Computed values

Formula, Space group, System, Method, Remark, Result
RbAsTe₂, R3m, -, PET-MAD-S 1.6+D3(BJ) (machine-learned potential), -, bulk modulus B0 32 GPa
Sr2OsRuFe2Si4, C222, -, DFT (PBEsol), not the ground state, lowest Γ-point phonon frequency excluding acoustic modes (imaginary reported as negative) 102.3 cm^-1
CuAg, P6̄m2, -, DFT (PBEsol), -, volume per atom 14.2 Å3/atom
Cu₂Ga₂STe₃, C2, "ε_biax = +2% in the (001) plane, all other strains zero", PET-MAD-S 1.6 (machine-learned potential), -, lowest Γ-point phonon frequency excluding acoustic modes (imaginary reported as negative) 63.52 cm^-1